With r²SCAN+rVV10, we obtain for the reaction [C2H3O2]* + CoCp(CO)2 → [C2H3O2]Co(C5H5)(CO)* + CO (CoCp(CO)2 = dicarbonyl(cyclopentadienyl)cobalt) at a full inhibitor layer of acetic acid (bound by AcOH → C2H3O2* + ½ H2; 6.7 per nm²) on clean copper (111) surface (slab cell with a surface area of 1.48 nm²) (remark: not checked against measurements) a reaction energy (from the separated reactants to the adsorbed products) of 1.27 eV and a reaction energy (from the separated reactants to the separated products) of 1.43 eV.

Calculations on the reaction O-[C3H9Si]* + Cu(hfac)2 → O-Cu(hfac)* + [C3H9Si]hfac (Cu(hfac)2 = bis(hexafluoroacetylacetonato)copper) at a full inhibitor layer of (dimethylamino)trimethylsilane (bound by SiMe3(NMe2) + H* → SiC3H9* + C2H7N; 0.7 per nm²) on methylated amorphous SiO2 with 2.8 Si-CH3/nm² and 1.4 OH/nm² (model of SiOCH) (slab cell with a surface area of 1.45 nm²) with rev-vdW-DF2//r²SCAN+rVV10 (remark: not checked against measurements; one patch of a glass that a learned potential made; the slab may have a lower form) yield a reaction energy (from the separated reactants to the adsorbed products) of 0.38 eV and a reaction energy (from the separated reactants to the separated products) of 1.22 eV.

Calculations on the reaction [C4H9S]* + MoO2Cl2 → Cl* + [C4H9S]MoO2Cl* at a full inhibitor layer of butanethiol (bound by BuSH → C4H9S* + ½ H2; 5.9 per nm²), less one molecule per cell, on bare Mo(110) (1.54 nm² cell) with r²SCAN+rVV10 (remark: not checked against measurements) yield a reaction energy (from the separated reactants to the adsorbed products) of -3.33 eV and a reaction energy (from the separated reactants to the separated products) of 1.26 eV.

Calculations on the reaction C7H18NO2Si* → C3H8N* + C4H10O2Si* at a full inhibitor layer of (3-aminopropyl)triethoxysilane (bound by APTES → SiC7H18NO2* + C2H5O*; 1.3 per nm²) on clean tungsten (110) surface (slab cell with a surface area of 1.48 nm²) with RPBE//r²SCAN+rVV10 (remark: r2SCAN+rVV10 missed its lab check on layers' densities and losses; the products may lie far above their lowest places) yield a reaction energy (to the adsorbed products) of 0.05 eV.

With r²SCAN+rVV10, we obtain for the reaction N-H* + Hf(NEtMe)4 → N-Hf(NEtMe)3* + HNEtMe (Hf(NEtMe)4 = tetrakis(ethylmethylamido)hafnium) on NH-terminated TiN(111) (a full NH monolayer on the sites of the next N layer) (slab cell with a surface area of 1.47 nm²) (remark: not checked against measurements) a reaction energy (from the separated reactants to the separated products) of -1.56 eV.

Calculations on the reaction MoCl5 → MoCl4* + Cl* at a full inhibitor layer of (dimethylamino)trimethylsilane (bound by SiMe3(NMe2) + H* → SiC3H9* + C2H7N; 2.7 per nm²) on a-MoO3 with 4.1 OH/nm² (Mo native oxide model) (slab cell with a surface area of 1.46 nm²) with optB88-vdW//r²SCAN+rVV10 (remark: not checked against measurements; a product has no bond to the surface, and might desorb; an electron may have moved between the precursor and the surface; its electronic state is in doubt; may be too low, as electrons probably enter the slab's coarsely sampled conduction band; one patch of a glass that a learned potential made) yield a reaction energy (from the separated reactants to the adsorbed products) of -1.02 eV.

With r²SCAN+rVV10, we obtain for the reaction [C2H5O]* + MoCl5 → Cl* + [C2H5O]MoCl4 at a full inhibitor layer of ethanol (bound by EtOH + OH* → C2H5O* + H2O; 3.4 per nm²) on amorphous WO3 with 4.1 × 10¹⁴ OH/cm² (model of W native oxide) (slab cell with a surface area of 1.46 nm²) (remark: not checked against measurements; one patch of a glass that a learned potential made) a reaction energy (from the separated reactants to the separated products) of 0.03 eV.

Calculations on the reaction O-H* + Ru(tmm)(CO)3 → O-Ru(CO)3(tmm·H)* (Ru(tmm)(CO)3 = tricarbonyl(trimethylenemethane)ruthenium) on monoclinic HfO2(001) (aminated, bridging NH2: 3.8 nm⁻², bridging OH: 3.8 nm⁻²) (slab cell with a surface area of 1.06 nm²) with ωB97M-V//r²SCAN+rVV10 (remark: not checked against measurements; the slab has a lower form) yield a reaction energy (from the separated reactants to the adsorbed products) of -0.61 eV.

Calculations on the reaction Ru(tmm)(CO)3 → Ru(tmm)(CO)2* + CO* (Ru(tmm)(CO)3 = tricarbonyl(trimethylenemethane)ruthenium) at a full inhibitor layer of CF3C2H4SH (bound by CF3C2H4SH → C3H4SF3* + ½ H2; 5.7 per nm²), less one molecule per cell, on clean ruthenium (0001) surface (slab cell with a surface area of 1.57 nm²) with r²SCAN+rVV10 (remark: not checked against measurements; the inhibitors move aside, over an unknown barrier; the reference layer relaxed to a lower form) yield a reaction energy (from the separated reactants to the adsorbed products) of -0.86 eV.

With HSE06-D3(BJ)//r²SCAN+rVV10, we obtain for the reaction Hf(NEtMe)4 → Hf(NEtMe)3* + NEtMe* (with further changes of bonds; Hf(NEtMe)4 = tetrakis(ethylmethylamido)hafnium) on hydroxylated wurtzite ZnO(0001), with 5.6 bridging OH per nm² (1.08 nm² cell) (remark: not checked against measurements; other bonds change too; the polar slab has an unscreened field) a reaction energy (from the separated reactants to the adsorbed products, with the surface annealed) of -3.87 eV.

With HSE06-D3(BJ)//r²SCAN+rVV10, we obtain for the reaction Si-H* + Ru(dmbd)(CO)3 → Si-Ru(CO)3(dmbd·H)* (Ru(dmbd)(CO)3 = tricarbonyl(2,3-dimethylbutadiene)ruthenium) on β-Si3N4(0001) functionalized with Si-H (6.0 nm⁻²) and NH (6.0 nm⁻²) (slab cell with a surface area of 1.50 nm²) (remark: not checked against measurements) a reaction energy (from the separated reactants to the adsorbed products) of 0.38 eV.

Calculations on the reaction HfCp(NMe2)3 → C11H22HfN3* + H* (by C-H scission; HfCp(NMe2)3 = (cyclopentadienyl)tris(dimethylamido)hafnium) on bare Ir(111) (1.02 nm² cell) with rev-vdW-DF2//r²SCAN+rVV10 (remark: not checked against measurements) yield a reaction energy (from the separated reactants to the adsorbed products) of -2.96 eV.

Calculations on the reaction Si-H* + MoOCl4 → Si-Cl* + MoHOCl3 on 2×1 reconstruction of the Si0.5Ge0.5 (100) surface terminated with one hydrogen per dimerized atom (slab cell with a surface area of 1.22 nm²) with HSE06-D3(BJ)//r²SCAN+rVV10 with a ωB97M-V cluster correction (remark: not checked against measurements; one random arrangement of the alloy) yield a reaction energy (from the separated reactants to the separated products) of -0.55 eV.

With r²SCAN+rVV10, we obtain for the reaction [C4H9S]* + HfCl4 → Cl* + [C4H9S]HfCl3 at a full inhibitor layer of butanethiol (bound by BuSH + NH2* → C4H9S* + NH3; 3.4 per nm²) on NH2/H-terminated Si(100)-(2×1) (one of each per dimer, all NH2 on the same side of the dimer row) (slab cell with a surface area of 1.18 nm²) (remark: not checked against measurements) a reaction energy (from the separated reactants to the adsorbed products) of -0.09 eV.

Calculations on the reaction MoO2Cl2 → MoOCl2* + O* at a full inhibitor layer of aniline (bound by aniline → C6H6N* + ½ H2; 4.3 per nm²) on clean NiAl(110) surface (slab cell with a surface area of 0.92 nm²) with r²SCAN+rVV10 (remark: not checked against measurements; the inhibitors move aside, over an unknown barrier) yield a reaction energy (from the separated reactants to the adsorbed products) of -1.61 eV.

With HSE06-D3(BJ)//r²SCAN+rVV10, we obtain for the reaction Mo(NMe2)3* + H2 → MoH(NMe2)2* + HNMe2 on wurtzite CoO(0001) with 5.7 bridging OH per nm² (a model of cobalt's native oxide), carrying the product of O-H* + Mo(NMe2)4 → O-Mo(NMe2)3* + HNMe2 (slab cell with a surface area of 1.40 nm²) (remark: not checked against measurements; its electronic state is in doubt; the precursor's own reaction is doubtful; the reference surface relaxed to a lower form) a reaction energy (from the separated reactants to the separated products) of 0.16 eV.